Calculated properties

Formula, Symmetry, Functional, Result, experiment
orthorhombic MgZr₆CdAl₂, Cmmm, DFT-r2SCAN, r2SCAN logarithmically averaged phonon energy ħω_log 15.1 meV; r2SCAN London penetration depth λL in the clean limit 91 nm; clean-limit coherence length 123 nm; r2SCAN superconducting gap anisotropy on the Fermi surface 47 %; λ⟨ω²⟩ (r2SCAN) 174 meV², -
monoclinic Th₃Al₂C₄, P2/m, DFT-r2SCAN, r.m.s. velocity on the Fermi surface 4.44 10⁵ m/s, -
rhombohedral ScWC₂, R3̄m, "r2SCAN, from the optical spectrum", "ωp,intra 5.19 eV", -
K2LiBF6, Fm-3m, DFT-r2SCAN, ρ 3.21 g/cm^3; energy relative to competing phases 321 meV/atom; crystal binding energy relative to isolated atoms 4.33 eV per atom, -
tetragonal NaTlBi₂, P4/mmm, "PBEsol, quasi-harmonic to first order", "PBEsol coefficient of linear thermal expansion (CLTE) at 300 K, averaged over the three axes 30.6 ppm/K; thermodynamic Gruneisen parameter γth from PBEsol at T = 300 K 2.41", -
trigonal PtB, P3̄m1, DFT-r2SCAN, heat of formation 0.3 eV per atom, -
BaTeS3, P21/m, DFT-r2SCAN, theoretical EP at the smallest direct gap 0.00 eV, -
half-Heusler TiNiSb, -, DFT-r2SCAN, largest atom-resolved magnetic moment 0.45 μB; magnetic polarization J 0.00 T; magnitude of the spin polarization at the Fermi level 0.0 %; energy of the lowest non-ferromagnetic order relative to the ferromagnetic state -9 meV per magnetic atom, -
cubic SrCaAu₂, Fm3̄m, DFT-r2SCAN, ρ 8.47 g/cm^3; energy relative to competing phases 71 meV/atom; crystal binding energy relative to isolated atoms 3.45 eV per atom; DOS(EF) 0.64 per eV per atom, -
hexagonal Y₅Ir₃, P6₃/mcm, DFT-r2SCAN, transport spin polarization (negative if minority spins dominate) 0.0 %; smallest principal plasma frequency 1.98 eV; largest principal value of the plasma frequency tensor 2.23 eV; ρλ product 32.7 10⁻¹⁶ Ω m²; ρλ figure of merit along the optimum axis 27.0 10⁻¹⁶ Ω m²; (ρλ)_max (worst axis) 36.6 10⁻¹⁶ Ω m², -
tetragonal LiCuBr₂, I4̄2d, DFT-r2SCAN, mean atomic volume 24 Å³/atom, -
tetragonal InAlSe₂, I4/mcm, DFT-HSE06, magnetization M 0.0 Bohr magnetons per atom, -
Li2HgCl4, I-42m, r2SCAN+rVV10, mean atomic volume 24 Å³/atom, -
rhombohedral AgSb₆PTe₂, R3̄m, r2SCAN+rVV10, magnetization M 0.0 Bohr magnetons per atom, -
rhombohedral BaCaTi₂O₆, R3, DFT-r2SCAN, heat of formation -3.4 eV per atom, -
monoclinic In₄Te₄SeS, Pc, r2SCAN+rVV10, mean atomic volume 33 Å³/atom, -
monoclinic RbYBeF₆, P2₁/m, TASK, theoretical difference between the minimum direct gap and the fundamental gap with the TASK functional 0.00 eV, -
rhombohedral ZrRu₂C, R3̄m, DFT-r2SCAN, magnetization M 0.0 Bohr magnetons per atom, -
monoclinic Sm₂Ge₂O₇, P2₁/c, DFT-r2SCAN, heat of formation -2.8 eV per atom, -
tetragonal Na₃PS₄, P4̄2₁c, DFT-r2SCAN, high-frequency relative permittivity 3.94, -
rhombohedral Sr₃Lu(PO₄)₃, R3c, DFT-r2SCAN, heat of formation -3.1 eV per atom, -
PbHg(SCN)4, I222, DFT-HSE06, theoretical Eg 3.3 eV, -
cubic CaY₃Au₄, Im3̄m, DFT-PBE, ρ 9.67 g/cm^3; energy relative to competing phases 25 meV/atom; crystal binding energy relative to isolated atoms 4.19 eV per atom; DOS(EF) 0.65 per eV per atom, -
monoclinic TbInTa₂O₈, P2, DFT-PBEsol, mean atomic volume 12 Å³/atom, -
rhombohedral CaMgC₃P, R3̄m, "r2SCAN+rVV10, from the optical spectrum", "ωp,intra 3.76 eV", -
CdI2-type MnI₂, -, r2SCAN+rVV10, effective hole mass mh* along the direction of largest mass 5.43 m_e; separation ΔE between the top valence band and the next lower band at the hole band edge 0.13 eV; minimum CB to CB+1 separation ΔE_min around the CBM 0.00 eV; closest approach in energy of the top valence band to the next lower band around the VBM 0.00 eV, -
cubic Li₂TbGa, Fm3̄m, DFT-PBEsol, heat of formation -0.3 eV per atom, -
NaGaI3Cl, P21/c, DFT-PBEsol, heat of formation -0.9 eV per atom, -
orthorhombic Sr₃H₃I₂Br, Pmm2, r2SCAN+rVV10, heat of formation -1.5 eV per atom, -
triclinic RbH₂PO₄, P1, DFT-HSE06, theoretical Eg^dir 6.83 eV; ρ 2.57 g/cm^3; energy relative to competing phases 24 meV/atom, "RbH2PO4 (tetragonal, I-42d): density = 2.8 g/cm³ (single crystal, 298 K)"
hexagonal RbYTe₂, P6₃/mmc, r2SCAN+rVV10, "proportion of heat-carrying phonon scattering due to four-phonon interactions in an r2SCAN BTE calculation at 300 K 10 %; lattice contribution to the thermal conductivity at 300 K, maximized over direction (Boltzmann equation, r2SCAN functional) 3.09 W/m-K", -
hexagonal LiThB, P6̄2m, DFT-r2SCAN, electrical resistivity of a square nanowire 8 nm wide at 300 K (r2SCAN) 140.1 micro-ohm cm, -